## GaAs (F-43m), substitutional O on the As site at a perfect screw dislocation, Burgers vector 1/2⟨110⟩, line along ⟨110⟩, core structure: glide set, reconstructed with a double period, one defect per 16.0 Å of line
HSE06 on r²SCAN geometries results
remark: the same calculation in r2SCAN missed its lab check in Si
binding energy to the dislocation (positive if they attract, Fermi level at mid-gap, charge -1 at the core and +1 in the bulk): 1.88 eV
binding energy to the dislocation (positive if they attract, charge +1): 1.54 eV
binding energy to the dislocation (positive if they attract, charge -1): 2.46 eV